At the PET-MAD-S 1.6 (machine-learned potential) level, AgSnSb (Pbca) shows a θD from the mean sound velocity of 135.6 K.
According to PBEsol, the (0001) surface plane of NiAu4Sn10 (R-3m) (19.9 Å thick) has an E_vac − EF of 4.09 eV.
At the PET-OMat-S (machine-learned potential) level, HfTaC2 (P4/nmm) (remark: without LO-TO splitting) shows a highest Γ-point phonon frequency of 621 1/cm.
According to PBEsol, TaMoIr2Co4 (Amm2) has an electronic density of states near the Fermi level (within about 0.4 eV) of 0.814 states/eV per atom, a spin polarization near the Fermi level of -0.87 % and a largest atomic spin magnetic moment of 0.245 μ_B.
According to PBEsol, ZrMn2B2 (I4/mmm) has a total magnetic moment per atom of 0.39 Bohr magnetons per atom.
At the HSE06 level, BaMg3 (Fm-3m) shows a calculated energy gap of 0.00 eV.
According to PBEsol, the (11-20) surface plane of MgCd3SeTe3 (P3m1) (6.8 Å thick) has a CBM depth below vacuum of 3.71 eV.
According to r²SCAN, BaRuO3 (P63mc) has a lattice parameter along the a axis of 5.753 angstrom, a cell length c of 5.075 angstrom, a mass per unit volume of 6.538 g cm⁻³, an average nearest-neighbor distance ⟨dNN⟩ of 2.162 angstrom and a mean bond length at the Ba site for 9-fold coordination of 2.877 angstrom.
At the HSE06 level, the (110) surface of MnCo4Pd (P2/m) (4.4 Å film) (remark: doubtful) shows a spin polarization near the Fermi level of 0.29 %.
At the PBEsol level, CaPtAl (Pbcm) shows a calculated energy gap of 0.00 eV.
According to MACE-MPA-0 (machine-learned potential), Mn3Fe2Ge3 (P63/mcm) has a formation enthalpy of -0.10 eV per atom.
At the r²SCAN+rVV10+SOC level, Rh5CuAl6 (Immm) (remark: doubtful: it includes the strain energy of another functional's geometry) shows a formation enthalpy of -0.98 eV per atom.
At the r²SCAN level, zinc replacing gallium (ZnGa) in RuPdGaAl (F-43m) (1-in-8 replacement) shows an electronic density of states near the Fermi level (within about 0.4 eV) of 0.302 states/eV per atom.
At the r²SCAN+SOC level, a neutral W-on-Nb antisite in TaNbW2C3 (R3m) (28-atom cell) shows an electronic density of states near the Fermi level (within about 0.4 eV) of 0.441 states/eV per atom.
At the HSE06 level, La4Ti2N4TeS3 (Amm2) shows a mixing energy relative to La2TiN2S2 and La2TiN2Te2 in the I4/mmm structure of 30.82 meV atom⁻¹.
According to PBEsol, nitrogen replacing oxygen (NO) in Cs4PtO4 (I4/m) (1-in-16 replacement) has an electronic density of states near the Fermi level (within about 0.4 eV) of 0.709 states/eV per atom.
According to r²SCAN, ZrTiCo2Ni12 (I4/mmm) has a K0 of 202 GPa.
According to r²SCAN, the (110) surface plane of Cs2PtF6 (cesium hexafluoroplatinate(IV)) (Fm-3m) (12.7 Å thick) has an average nearest-neighbor distance ⟨dNN⟩ of 2.209 angstrom, a geometric slab thickness excluding atomic radii of 12.10 angstrom and a shortest interatomic distance of 1.948 angstrom.
According to r²SCAN, phosphorus replacing nitrogen (P_N) (next to 6 Ti) in VTiCN (R3m) (1-in-8 replacement) has an energy of substitution of 4.28 eV.
At the HSE06 level, the (11-20) surface plane of BeZnS2 (Cm) (5.4 Å thick) shows an E_vac − E_VBM of 6.94 eV.
At the PBEsol level, the (11-20) surface plane of Pt2Ni3Sn4 (P3m1) (6.2 Å thick) shows an E_vac − EF of 4.63 eV.
At the PBEsol level, the neutral nitrogen interstitial (N_i) in Pt3In (C2/m) (supercell of 32 atoms) (remark: doubtful: it relaxed to a cell whose proportions differ from the given one's by over 8%) shows an electronic density of states near the Fermi level (within about 0.4 eV) of 0.584 states/eV per atom.
According to r²SCAN, gallium replacing zinc (GaZn) in BaLaZn2Si2 (P-3m1) (1-in-8 replacement) has a lattice parameter along the a axis of 4.257 angstrom, a cell length c of 9.405 angstrom, a mean dopant-site bond length (CN = 3) of 2.484 angstrom and a per-atom volume change ΔV/V0 of -0.054 %.
According to HSE06, tellurium replacing selenium (TeSe) in YScSe2 (R-3m) (1-in-14 replacement) has an electronic density of states near the Fermi level (within about 0.4 eV) of 0.456 states/eV per atom.